DFT results

r²SCAN+rVV10 gives Ga3Be4Ge2As3Te4 (space group #17) a net moment of 0.0 μB/atom.
r2SCAN gives Nb2Mg3O8 (space group #14) a density of 3.47 g/cm³ and a cohesive energy of 6.02 eV/atom.
r2SCAN predicts that a Pt2MgSi(0001) slab (space group #194) has a surface energy of 1.4 J/m2.
In experiments on Ti3AlC2 (P63/mmc), the density is 4.24 g/cm³ (ceramic). r2SCAN predicts that titanium aluminium carbide 312 MAX phase has a density of 4.25 g/cm³, an energy above competing phases of -9 meV/atom, a cohesive energy of 6.36 eV/atom and a states at Fermi level of 0.28 per eV per atom.
r²SCAN+rVV10 predicts that SnMg14Se16 (space group #139) has a shear modulus of 43 GPa and a Young's modulus of 104 GPa.
r²SCAN+D4 predicts that the (105) surface of LiBiCuSbS4 (space group Pmn21) has a surface energy of 0.4 J/m2.
r2SCAN gives AuYO2 (space group #194) a volume of 16 Å³/atom.
HSE06 predicts that CeSc6In9B16O48 (space group #148) has a calculated band gap with spin-orbit coupling of 3.04 eV, a density of 4.72 g/cm³ and an energy above competing phases of 9 meV/atom.
r2SCAN gives Ni16Co4Fe3B6 (space group #216) a largest atomic moment of 3.37 μB, a magnetisation of 0.81 T, a size of the spin polarisation at Fermi level of 22 % and a lead of parallel spins over the best other order of 47 meV per magnetic atom.
r²SCAN+rVV10 predicts that InScTe2 (space group #166) has a shear modulus of 24 GPa and a Young's modulus of 60 GPa.
r²SCAN+rVV10 predicts that Al2RhCo (space group #225) has a density of 7.24 g/cm³, a cohesive energy of 5.40 eV/atom and a states at Fermi level of 0.243 per eV per atom.
r2SCAN predicts that Zr18Na8N27 (space group #164) has an energy of formation of -1.6 eV/atom.